TlHCO2 in Pnna, conduction-band electrons by HSE06 + SOC → thermopower S with 1e+18 carriers/cm³ at 900 K -686 μV K⁻¹, thermopower S with 1e+19 carriers/cm³ at 900 K -489 μV K⁻¹, thermopower S with 1e+20 carriers/cm³ at 900 K -299 μV K⁻¹, thermopower S with 1e+21 carriers/cm³ at 900 K -143 μV K⁻¹
anti-Ruddlesden-Popper Sr4Sb2O in I4/mmm, holes by HSE06 + SOC → thermopower S with 1e+18 carriers/cm³ at 900 K 602 μV K⁻¹, thermopower S with 1e+19 carriers/cm³ at 900 K 405 μV K⁻¹, thermopower S with 1e+20 carriers/cm³ at 900 K 216 μV K⁻¹, thermopower S with 1e+21 carriers/cm³ at 900 K 68 μV K⁻¹
YMgInS4 in Imma, holes by HSE06 + SOC → thermopower S with 1e+18 carriers/cm³ at 900 K 745 μV K⁻¹, thermopower S with 1e+19 carriers/cm³ at 900 K 546 μV K⁻¹, thermopower S with 1e+20 carriers/cm³ at 900 K 350 μV K⁻¹, thermopower S with 1e+21 carriers/cm³ at 900 K 165 μV K⁻¹
Pt3NdB in P4mm, valence-band holes by r2SCAN + SOC (remark: The undoped crystal's own electrons and holes change the coefficient by 10 μV/K or more up to 10²¹ per cm³ at 300 K, up to 10²¹ at 600 K and up to 10²¹ at 900 K, and the second set's often at heavier doping and lower temperature too. Those values, of which some even have their sign reversed, hang on the overlap, and on giving electrons and holes the same relaxation time. r2SCAN can close a real gap. In the DFT code and without spin-orbit coupling, HSE06 gives these bands no gap) → thermopower S with 1e+18 carriers/cm³ at 900 K -4 μV K⁻¹, thermopower S with 1e+19 carriers/cm³ at 900 K -4 μV K⁻¹, thermopower S with 1e+20 carriers/cm³ at 900 K -3 μV K⁻¹, thermopower S with 1e+21 carriers/cm³ at 900 K 3 μV K⁻¹